Calculated properties

According to r²SCAN, the (110) surface of CaRhN (space group P4/mmm) (10.1 Å film) has a work function of 3.46 eV.
At the rVV10 level, Sn4GeS5Se5 (space group Cm) shows a heat of formation of -0.33 eV/atom.
According to HISS, the (10-11) surface of Ni3Sn2 (space group R-3m) (8.8 Å film) (remark: doubtful: it includes the strain energy of another functional's geometry) has a surface energy γ of 1.39 J/m2.
At the GAM level, the (10-11) surface of La2AuAl6Ge4 (space group R-3m) (11.0 Å film) (remark: doubtful) shows a near-Fermi-level density of states (DOS, window half-width ≈ 0.2 eV) of 0.438 states/eV per atom.
According to HSE06, Hg substituting for Na (6-fold site) in Na2ZnGe2S6 (space group Cc) (1 in 8) has a calculated max. energy gap near E_F of 1.363 eV, a calculated E_gap (HOMO-LUMO) of 0.852 eV, a total magnetization of the cell of 1 μB and a largest atomic spin magnetic moment of 0.334 μB. Experimentally, undoped Na2ZnGe2S6 (Cc) has a band gap of 3.25 eV.
According to r²SCAN, O on the N site (O_N) in tetragonal LiUN2 (space group I4_1/amd, no. 141) (1 out of 16) (remark: doubtful: it includes the strain energy of another functional's geometry) has a ΔE_sub of -2.76 eV.
At the r²SCAN level, orthorhombic BaCuAuP4 (space group Fdd2, no. 43) shows a volume of 22.1 Å³/atom.
According to LDA, the (100) face of tetragonal Pu2Rh2In (space group P4/mbm, no. 127) (11.1 Å thick film) has a near-Fermi-level density of states (DOS, window half-width ≈ 0.2 eV) of 3.036 states/eV per atom, a spin polarisation of the electronic states near the Fermi level of 78.86 % and a largest atomic spin magnetic moment of 4.768 μB.